Simulation summary

PET-MAD-S 1.6+D3(BJ) (machine-learned potential) predicts that SrThBr6 (space group C2/m) has a lowest optical phonon at the zone centre (negative if imaginary) of 31.08 cm⁻¹.
GGA-PBEsol gives Ti2Ta4N3 (space group Cm) (remark: without LO-TO splitting) a top optical phonon of 649 cm-1.
r2SCAN+SOC predicts that Ag3AuInSn (space group P3m1) has a density of states within about 0.2 eV of the Fermi level of 0.332 states/eV per atom.
SG4 gives CaY2SbN (space group P4/mmm) a density of states within about 0.2 eV of the Fermi level of 0.612 states/eV per atom.